DFT results

A two-dimensional crystal of ordered W0.5Mo0.5Se2 was studied in revTPSS, where its theoretical minimum direct energy gap equals 1.572 eV.